DFT results

## tetragonal ordered W0.75Mo0.25 (space group No. 139)
r2SCAN meta-GGA results
density of states within about 0.4 eV of the Fermi level: 0.469 states/eV per atom